crystal & space group & system & theory & result \\
\hline
ordered LiCl$_{0.75}$Br$_{0.25}$ & Pm-3m & - & PBEsol & calculated band gap 5.93 eV \\
SrCa$_2$Au & P4mm & - & PBEsol & resistivity times mean free path, ρλ (mean over directions) 19.79 10⁻¹⁶ Ω m²; resistivity times mean free path, ρλ (in the basal plane) 20.33 10⁻¹⁶ Ω m²; resistivity times mean free path, ρλ (along c) 18.80 10⁻¹⁶ Ω m²; Poisson's ratio (Hill average) 0.274; longitudinal speed of sound in a polycrystal 3.130 km/s; transverse speed of sound in a polycrystal 1.747 km/s \\
Cu$_3$As & Pm-3m & - & HSE06 & lowest optical phonon at the zone centre (negative if imaginary) -74.70 cm⁻¹ \\
Sn$_3$Pb$_5$O$_{12}$ & P1 & +0.5% equibiaxial strain in (001) & MACE-MPA-0 (machine-learned potential) & energy relative to the unstrained cell 0.353 meV/atom; mean in-plane stress, positive in tension 0.723 GPa \\